{"formula": "lone copper adatom at a B step on Cu(111) whose edge has ruthenium in every second site", "xc": "transition-state theory on RPBE with PBEsol's prefactor", "remark": "the same calculation in r2SCAN+rVV10 missed its lab check on barriers; the added element's arrangement is assumed", "Γ_hop per path for step descent at 25 °C [s⁻¹]": 2e+08, "Γ_hop per path for step descent at 100 °C [s⁻¹]": 1.3e+09, "Γ_hop per path for step descent at 250 °C [s⁻¹]": 1.1e+10, "Γ_hop per path for step descent at 400 °C [s⁻¹]": 3.5e+10}